Task: estimate the HSE06 result for Ga8P4AsNSb2 (Cm).
Answer: calculated band gap 0.0 eV

Task: estimate the optB88-vdW result for Ti6Ru4CuRh (I4/mmm) (remark: doubtful: it includes the strain energy of another functional's geometry).
Answer: formation energy -0.6 eV/atom

Q: What does HLE16 give for the point defect Lu_Pt in MgAgAs-type TiPtGe (12.5% Lu)?
A: The net spin moment of the cell is 3.001 μB.

Q: What does HSEsol give for a (110) film of YAg2In (about 10 Å thick, with Cu for the outermost Ag)?
A: The density of states within about 0.2 eV of the Fermi level is 0.406 states/eV per atom.

Task: estimate the HSE06 result for the (10-10) face of Ta2Ni3Zn (P63/mmc) (8.4 Å film).
Answer: calculated band gap 0.0 eV

Q: What does HSE06 give for a film, in (10-10) orientation, of CoPd (about 9 Å thick ({211} on the underlying cubic axes))?
A: The calculated band gap is 0.0 eV.

Q: What does PET-OMat-S (machine-learned potential) give for the (11-20) face of CaRhSb2 (R3m) (8.5 Å film)?
A: The surface energy is 0.6 J/m2.

Q: What does r²SCAN give for an atomically thin sheet of ZrBrCl (remark: doubtful)?
A: The ionization potential is 4.2 eV.